DFT results

Calculations on ZnMn$_3$O$_4$ (space group P$\bar{4}$3m, #215) with rigid-ion Morse (force field) (remark: not the ground state) yield a B$_0$ of 102 GPa.

Calculations on AuRbSe$_2$O$_8$ (space group P$\bar{1}$, #2) with GGA-PBEsol yield a B$_0$ of 13 GPa.